First-principles data

[r2SCAN meta-GGA] Al1 B8 Hf2 Ta1 (P6/mmm): ε1 at 633 nm = 4.2, imaginary part of the dielectric function at 633 nm = 23
[r2SCAN meta-GGA] La1 N3 V1 (P1): per-atom electron population of the occupied La(5d) states = 1.3, centroid of the occupied La 5d PDOS (E_VBM = 0) = -2.90 eV, per-atom electron population of the occupied La(4f) states = 0.2, centroid of the occupied La 4f PDOS (E_VBM = 0) = -1.88 eV, per-atom electron population of the occupied V(3d) states = 3.3, centroid of the occupied V 3d PDOS (E_VBM = 0) = -3.17 eV
[r2SCAN meta-GGA] Ba2 Ga4 Ge3 Mg1 (P-4m2): per-atom electron population of the occupied Ba(5p) states = 5.9, centroid of the occupied Ba 5p PDOS (EF = 0) = -14.06 eV, per-atom electron population of the occupied Ga(4s) states = 1.3, centroid of the occupied Ga 4s PDOS (EF = 0) = -6.24 eV, per-atom electron population of the occupied Ga(4p) states = 2.4, centroid of the occupied Ga 4p PDOS (EF = 0) = -3.35 eV
[r2SCAN meta-GGA] Pt1 Zn1 Zr4 (I422): CIELAB lightness L* = 81, CIE a* = 3, b* (CIELAB color) = 4, chroma C* = 5
[r2SCAN meta-GGA] Fe1 Ir1 Ta1 Ti1 (F-43m): density of states at the Fermi energy = 0.59 per eV per atom
[r2SCAN meta-GGA] Al2 Ru3 Sc1 (Cmmm), ruthenium-99 Mössbauer spectra: average isomer shift relative to Ru metal = -0.33 mm/s
[r2SCAN meta-GGA] Hf1 Mg2 (I4/mmm): magnitude of the spin contribution to the hafnium magnetic moment in the presence of SOC = 0.36 μ_B
[HSE06 hybrid DFT] monoclinic Li3AlF6: computed band gap Eg = 10.45 eV